Simulation summary

When Al4Ta2Zr in I4/mmm, No. 139 is calculated with DFT-PBEsol, the single-crystal elastic constant C33 is 273.6 GPa, the single-crystal elastic constant C44 is 93.37 GPa, the Voigt-Reuss-Hill Poisson ratio ν_VRH is 0.226, the vL (polycrystal) is 5.917 km s⁻¹, the shear sound speed (polycrystalline) is 3.522 km s⁻¹ and the θD from elastic constants is 449.6 K.